Simulation summary

| compound | space group | system | method | remark | result | experimental value |
|---|---|---|---|---|---|---|
| rhombohedral As₂Ga₃In₂P₃ | R3m, no. 160 | - | HSE | - | calculated lowest direct bandgap 0.974 eV | - |
| InAl5P3Sb3 | P3m1 | - | LAK | - | calculated lowest direct bandgap 0.276 eV | - |
| trigonal GeIKO₆ | P312, no. 149 | uniaxial [11̄00] strain of -1.2% | OFR2 | - | calculated lowest direct bandgap 2.896 eV | - |
| cubic Cl₆LiNa₂Tl | Fm3̄m, no. 225 | - | HSEsol+SOC | - | calculated lowest direct bandgap 2.854 eV | - |
| CsNaCdSnS4 | I-4 | - | r²SCAN | - | calculated lowest direct bandgap 2.353 eV | - |
| InGaAl2N4 | R-3m | +2% biaxial strain in the (0001) plane | RS-DDH | - | calculated lowest direct bandgap 3.465 eV | - |
| tetragonal N₂PtY₂ | I4/mmm, no. 139 | - | HSE | doubtful | calculated lowest direct bandgap 0.612 eV | - |
| Cs3AuO | Pm-3m | - | HSE | doubtful | calculated lowest direct bandgap 0.826 eV | - |
| cubic GeLiRuTa | F4̄3m, no. 216 | using the LiTaRuSi cell parameters | HLE17 | - | calculated lowest direct bandgap 1.339 eV | - |
| orthorhombic Ba₂S₄Si | Ama2, no. 40 | - | HSE | - | calculated lowest direct bandgap 4.332 eV | - |
| tetragonal Al₂Se₄Zn | I4̄2m, no. 121 | (110) biaxial strain, ε_∥ = +2%, ε_⊥ = 0 | HSE | - | calculated lowest direct bandgap 2.813 eV; strain energy 6.327 meV/atom; mean in-plane stress (negative in compression) 2.005 GPa | unstrained Al2Se4Zn (I-4): band gap = 3.5 eV (single crystal, 298 K) |
| cubic AlCoMnTa | F4̄3m, no. 216 | at p = 1.5 GPa | r2SCAN0 | - | calculated lowest direct bandgap 2.568 eV | - |